{"compound": "ordered In₀.₂₅Ga₀.₇₅P₀.₅Sb₀.₅", "space_group": "Cmm2", "system": "P1 order", "method": "WC", "remark": "doubtful: it includes the strain energy of another functional's geometry", "energy relative to the Cmm2 order [meV/atom]": 0.004}
{"compound": "MoO₈V₂", "space_group": "C2", "method": "LDA", "remark": "doubtful: it includes the strain energy of another functional's geometry", "energy relative to the Cmm2 order [meV/atom]": -0.516}
{"compound": "ordered Ga₀.₅In₀.₅P₀.₇₅As₀.₂₅", "space_group": "Cc", "method": "optB88-vdW", "remark": "doubtful: it includes the strain energy of another functional's geometry", "energy relative to the Cmm2 order [meV/atom]": 8.792}
{"compound": "ordered In₀.₇₅Al₀.₂₅P₀.₅Sb₀.₅", "space_group": "Amm2", "method": "PBEsol", "energy relative to the Cmm2 order [meV/atom]": 5.258}